Simulation summary

Calculations on a recoiling Al atom in cubic aluminum arsenide (AlAs) (F-43m) (E_recoil = 17.2 eV, single run, T = 0 K, N = 144 atoms, CN = 4 (As), PKA direction [1 1 0.17], 28° off the PKA→As bond vector, impact parameter b = 0.5 Å to Al 4.0 Å ahead) with r²SCAN molecular dynamics yield a final N_vac(Al) of 1, a final N_vac(As) of 0.00, a final count of defect atoms (interstitials + shifted atoms + antisites) of 1, a like-atom replacement count of 0.00 and a final PKA displacement of 4.8 angstrom.